Computed values

r²SCAN run on PtPdGeSi (Pmn2_1), Ga dopant on a Ge site, 25% Ga-doped finished: DOS within ~0.4 eV of E_F = 0.238 states/eV per atom
MACE-MPA-0 (machine-learned potential) run on TiNbSiGe (Cm), neutral Ti vacancy, 32 atoms per supercell, pure elements as reference finished: formation enthalpy = 1.99 eV